Simulation summary

crystal & symmetry & system & method & remark & result \\
\hline
3C-GaP & - & Au hopping between interstitial positions, path: the lowest for long-range travel, charge -1 & DFT (r2SCAN) & a rival form or path lies close; not checked against measurements & energy barrier to migration with the cell volume changed hydrostatically by -1.5% 1.071 eV; energy barrier to migration with the cell volume changed hydrostatically by +1.5% 1.100 eV; diffusion barrier with +2% equibiaxial strain applied in the (001) plane (most favourable orientation) 1.075 eV; migration energy at -1% strain under uniaxial stress along [110], most favorable orientation 1.050 eV; migration energy at +1% strain under uniaxial stress along [110], most favorable orientation 1.066 eV \\
cubic Y2O3 & Ia-3 & Pt migration by the interstitial mechanism, path: the lowest for long-range travel, charge +2 & DFT (r2SCAN) & a rival form or path lies close; not checked against measurements & energy barrier to migration with the cell volume changed hydrostatically by -1.5% 1.391 eV; energy barrier to migration with the cell volume changed hydrostatically by +1.5% 1.490 eV; diffusion barrier with -2% equibiaxial strain applied in the (001) plane (most favourable orientation) 1.156 eV; diffusion barrier with +2% equibiaxial strain applied in the (001) plane (most favourable orientation) 1.198 eV; migration energy at -1% strain under uniaxial stress along [110], most favorable orientation 1.425 eV; migration energy at +1% strain under uniaxial stress along [110], most favorable orientation 1.393 eV \\
anatase (TiO₂) & - & Fe hopping between interstitial positions, path: the lowest for long-range travel, charge +3 & DFT (r2SCAN) & the supercell may bias an open shell's anisotropy; not checked against measurements & energy barrier to migration with the cell volume changed hydrostatically by -1.5% 0.796 eV; energy barrier to migration with the cell volume changed hydrostatically by +1.5% 0.776 eV; diffusion barrier at -2% equibiaxial strain in the (001) plane 0.675 eV; diffusion barrier at +2% equibiaxial strain in the (001) plane 0.914 eV; migration energy at -1% strain under uniaxial stress along [100], most favorable orientation 0.717 eV; migration energy at +1% strain under uniaxial stress along [100], most favorable orientation 0.774 eV \\
sinoite (Si₂N₂O) & - & Au hopping between interstitial positions, path: the lowest for long-range travel along one line, charge +1 & DFT (r2SCAN) & not checked against measurements & energy barrier to migration with the cell volume changed hydrostatically by -1.5% 0.620 eV; energy barrier to migration with the cell volume changed hydrostatically by +1.5% 0.483 eV; diffusion barrier at -2% equibiaxial strain in the (001) plane 0.787 eV; diffusion barrier at +2% equibiaxial strain in the (001) plane 0.367 eV; diffusion barrier under uniaxial [100] loading, strain -1% 0.560 eV; diffusion barrier under uniaxial [100] loading, strain +1% 0.539 eV \\
BN & F4̄3m & Fe hopping between interstitial positions, path: the lowest for long-range travel, charge 0 & DFT (r2SCAN) & a rival form or path lies close; not checked against measurements & energy barrier to migration with the cell volume changed hydrostatically by -1.5% 1.258 eV; energy barrier to migration with the cell volume changed hydrostatically by +1.5% 1.180 eV; diffusion barrier with -2% equibiaxial strain applied in the (001) plane (most favourable orientation) 1.139 eV; diffusion barrier with +2% equibiaxial strain applied in the (001) plane (most favourable orientation) 1.013 eV; migration energy at -1% strain under uniaxial stress along [110], most favorable orientation 1.165 eV; migration energy at +1% strain under uniaxial stress along [110], most favorable orientation 1.072 eV \\
cubic Sc2O3 & Ia-3 & Al migration by the vacancy mechanism, path: the lowest for long-range travel, on Sc's site, paired with a vacancy of Sc, charge -3 & DFT (r2SCAN) & a rival form or path lies close; the pair may not be bound; not checked against measurements & energy barrier to migration with the cell volume changed hydrostatically by -1.5% 2.095 eV; energy barrier to migration with the cell volume changed hydrostatically by +1.5% 2.085 eV; diffusion barrier with -2% equibiaxial strain applied in the (001) plane (most favourable orientation) 1.910 eV; diffusion barrier with +2% equibiaxial strain applied in the (001) plane (most favourable orientation) 1.884 eV; migration energy at -1% strain under uniaxial stress along [110], most favorable orientation 2.036 eV; migration energy at +1% strain under uniaxial stress along [110], most favorable orientation 2.038 eV \\
cubic BAs & - & Ti hopping between interstitial positions, path: the lowest for long-range travel, charge +1 & DFT (r2SCAN) & a change of spin could lower the barrier; not checked against measurements & energy barrier to migration with the cell volume changed hydrostatically by -1.5% 3.414 eV; energy barrier to migration with the cell volume changed hydrostatically by +1.5% 3.238 eV; diffusion barrier with -2% equibiaxial strain applied in the (001) plane (most favourable orientation) 3.431 eV; diffusion barrier with +2% equibiaxial strain applied in the (001) plane (most favourable orientation) 3.077 eV; migration energy at -1% strain under uniaxial stress along [110], most favorable orientation 3.270 eV; migration energy at +1% strain under uniaxial stress along [110], most favorable orientation 3.203 eV \\
zircon (ZrSiO₄) & - & Mn hopping between interstitial positions, path: the lowest for long-range travel along one line, charge 0 & DFT (r2SCAN) & the supercell may bias an open shell's anisotropy; an unconfirmed saddle; not checked against measurements & energy barrier to migration with the cell volume changed hydrostatically by -1.5% 0.075 eV; energy barrier to migration with the cell volume changed hydrostatically by +1.5% 0.106 eV; diffusion barrier at -2% equibiaxial strain in the (001) plane 0.048 eV; diffusion barrier at +2% equibiaxial strain in the (001) plane 0.120 eV; migration energy at -1% strain under uniaxial stress along [100], most favorable orientation 0.086 eV; migration energy at +1% strain under uniaxial stress along [100], most favorable orientation 0.105 eV \\